Simulation summary

r²SCAN gives Ca$_{2}$PdF$_{6}$ [Cmce, orthorhombic] (T = 600 K) a lattice contribution to the thermal conductivity parallel to a of 2.0 W m⁻¹ K⁻¹, a κ$_{L}$,b of 2.3 W m⁻¹ K⁻¹ and a c-axis lattice thermal conductivity of 2.2 W m⁻¹ K⁻¹.